First-principles data

crystal & space group & case & method & remark & result \\
\hline
Nb₂AsP & Imm2, orthorhombic & under biaxial strain of -0.8% in the (001) plane & PBEsol & - & density of states within about 0.2 eV of the Fermi level 0.178 states/eV per atom; energy relative to the unstrained cell 2.430 meV/atom; mean in-plane stress, positive in tension -2.843 GPa \\
TaNbCo₆ & P4/mmm, tetragonal & ε = +2% along [100], all other strain components zero & PBEsol & - & density of states within about 0.2 eV of the Fermi level 1.038 states/eV per atom; energy relative to the unstrained cell 5.536 meV/atom; uniaxial stress, positive in tension 7.793 GPa \\
BaNi₂PAs & I4mm, tetragonal & +1% equibiaxial strain in (001), other strain components zero & PBEsol & doubtful: the k-mesh, or the interpolation on it, may be too coarse & density of states within about 0.2 eV of the Fermi level 0.745 states/eV per atom \\
cobalt aluminide & C2/m, monoclinic & in the ferromagnetic phase & PBEsol & - & density of states within about 0.2 eV of the Fermi level 0.731 states/eV per atom; spin polarisation near the Fermi level -22.28 %; largest spin moment on one atom 0.497 μB \\
yttrium monochloride & P3̄m1, trigonal & - & rVV10 & - & density of states within about 0.2 eV of the Fermi level 1.363 states/eV per atom; mean Fermi velocity 2.028 10⁵ m/s \\
gamma titanium aluminide & - & - & PBE & - & density of states within about 0.2 eV of the Fermi level 0.898 states/eV per atom; mean Fermi velocity 3.713 10⁵ m/s \\
Ca₂BiNbO₆ & P4/mmm, tetragonal & - & LAK & doubtful & density of states within about 0.2 eV of the Fermi level 0.132 states/eV per atom \\
MgAuGa & P6̄2m, hexagonal & under biaxial strain of +2% in the (112̄0) plane & LDA & - & density of states within about 0.2 eV of the Fermi level 0.322 states/eV per atom \\